Crystal  Space group  Functional  Result
Hg3Cd3Sb2Br6  P-3m1  r2SCAN+rVV10  size of the Br NMR quadrupolar coupling CQ 143 MHz; Br NQR frequency ν_NQR (highest line) 80.3 MHz
Sc2PtCuAl4  Amm2  r2SCAN  3d-projected electron count per Sc site in the occupied bands 1.9; normalized first moment of the occupied Sc 3d projected density of states about EF -2.06 eV; 5d-projected electron count per Pt site in the occupied bands 9.0; normalized first moment of the occupied Pt 5d projected density of states about EF -4.54 eV; 3d-projected electron count per Cu site in the occupied bands 9.7; normalized first moment of the occupied Cu 3d projected density of states about EF -4.00 eV
Pt5Ga2Al  Pbam  r2SCAN  (ρλ)_max (worst transport axis) 25.0 ×10⁻¹⁶ Ω m²
InTaSe2  P-6m2  r2SCAN  L* 66; CIE 1976 a* coordinate 1; CIELAB b* (+ yellow, − blue) -12; C*ab 12